DFT results

crystal & functional & remark & result \\
\hline
CH2CO adsorbed on Ru(10-11) & rev-vdW-DF2 & - & change in zero-point energy upon adsorption 0.08 eV; net Bader charge of the adsorbate -0.77 e; ΔWF on adsorption, 0.93 nm² per adsorbate -0.20 eV; highest harmonic wavenumber of the adsorbate 3113 cm-1 \\
SiH3OH on the (110) surface of molybdenum & rev-vdW-DF2 & some starts fell apart, so it may be short-lived & change in zero-point energy upon adsorption -0.05 eV; net Bader charge of the adsorbate -0.66 e; ΔWF on adsorption, 1.12 nm² per adsorbate -0.17 eV; highest harmonic wavenumber of the adsorbate 3723 cm-1 \\
H2O on a C54 TiSi2(131) surface terminated by both Si and Ti atoms (indexed with a < b < c) & rev-vdW-DF2 & - & change in zero-point energy upon adsorption 0.08 eV; net Bader charge of the adsorbate 0.01 e; ΔWF on adsorption, 1.11 nm² per adsorbate -0.45 eV; highest harmonic wavenumber of the adsorbate 3643 cm-1 \\
cyclo[CH2CH2CH2CH2CH2CH2] adsorbed on Si-terminated hexagonal MoSi2(10-11) & rev-vdW-DF2 & - & change in zero-point energy upon adsorption 0 eV; net Bader charge of the adsorbate -0.05 e; ΔWF on adsorption, 1.07 nm² per adsorbate -0.15 eV; highest harmonic wavenumber of the adsorbate 2958 cm-1 \\